Simulation summary

With DFT-r2SCAN, we obtain for atacamite Cu2(OH)3Cl an electron effective mass of 5.40 m0.
With DFT-r2SCAN, we obtain for GeSiON2 in P21, monoclinic an electron effective mass of 0.43 m0.
Calculations on CsLiUCl6 (cesium lithium uranium chloride) in P312, trigonal with r²SCAN+U yield an electron effective mass of 35.00 m0.
Calculations on NiTe4O12 in P1 with r²SCAN+U yield an electron effective mass of 0.90 m0.
With DFT-r2SCAN, we obtain for inverse perovskite LiSrH3 an electron effective mass of 0.42 m0.
Calculations on CaNH in Pnma, orthorhombic with DFT-r2SCAN yield an electron effective mass of 0.38 m0.
Calculations on Tb4N2Te3 in Pnna, orthorhombic with r²SCAN+rVV10 yield an electron effective mass of 1.20 m0.
With DFT-r2SCAN, we obtain for CsLiThO3 (cesium lithium thorium oxide) in Cmcm, orthorhombic an electron effective mass of 1.70 m0.
With DFT-r2SCAN, we obtain for NaPb2ScO6 (sodium lead scandium oxide) in R3, rhombohedral an electron effective mass of 0.44 m0.
With r²SCAN+rVV10, we obtain for Pb3S2Cl2 in C2/m, monoclinic an electron effective mass of 0.55 m0.
With DFT-r2SCAN, we obtain for Ca2VH6 (calcium vanadium hydride) in Fm-3m, cubic an electron effective mass of 1.40 m0.
With DFT-r2SCAN, we obtain for Rb2BeGeO4 in Fddd an electron effective mass of 0.45 m0.
With DFT-r2SCAN, we obtain for HgGaAlS4 (mercury gallium aluminum sulfide) in I-4, tetragonal an electron effective mass of 0.25 m0.
Calculations on ZnMnGeO4 in Pnma, orthorhombic with r²SCAN+U yield an electron effective mass of 0.34 m0.
With DFT-r2SCAN, we obtain for NpPS4 in I41/acd, tetragonal an electron effective mass of 7.50 m0.
Calculations on BaZnO2 (barium zinc oxide) in P3121, trigonal with DFT-r2SCAN yield an electron effective mass of 0.40 m0.
Calculations on KTlUCl6 in P-31c with r²SCAN+U yield an electron effective mass of 36.00 m0.
Calculations on La2Co2O3Se2 in I4/mmm, tetragonal with DFT-r2SCAN yield an electron effective mass of 8.50 m0.
Calculations on MgCd2TeO6 in P21/c, monoclinic with DFT-r2SCAN yield an electron effective mass of 0.27 m0.
Calculations on 2H-CrS2 with r²SCAN+rVV10 yield an electron effective mass of 3.90 m0.
With DFT-r2SCAN, we obtain for BaSr11Al4O16F4 in P422, tetragonal an electron effective mass of 0.43 m0.
With r²SCAN+U, we obtain for Ba2InMoO6 (barium indium molybdenum oxide) in I4/mmm, tetragonal an electron effective mass of 2.70 m0.
Calculations on RbCa2Ta3O10 (rubidium calcium tantalum oxide) in P4/mmm, tetragonal with DFT-r2SCAN yield an electron effective mass of 0.44 m0.
With DFT-r2SCAN, we obtain for InNpO4 (indium neptunium oxide) in Cmmm, orthorhombic an electron effective mass of 3.40 m0.
Calculations on CeNi2F8 (cerium nickel fluoride) in C2/m, monoclinic with r²SCAN+U yield an electron effective mass of 47.00 m0.
Calculations on NiGaIO6 in P-31c with DFT-r2SCAN yield an electron effective mass of 0.41 m0.
With r²SCAN+U, we obtain for TiF3 (titanium fluoride) in Cmmm, orthorhombic an electron effective mass of 2.60 m0.
With r²SCAN+rVV10, we obtain for La7PCl12 in R-3, rhombohedral an electron effective mass of 1.20 m0.
With r²SCAN+rVV10, we obtain for Cs2SiTe2S in C2/m, monoclinic an electron effective mass of 1.40 m0.
Calculations on K5AlGe8 (potassium aluminum germanide) in R-3m, rhombohedral with DFT-r2SCAN yield an electron effective mass of 0.45 m0.
Calculations on RbSbSeS in P-1, triclinic with r²SCAN+rVV10 yield an electron effective mass of 0.51 m0.
Calculations on EuIrAgH6 in F-43m with DFT-r2SCAN yield an electron effective mass of 0.53 m0.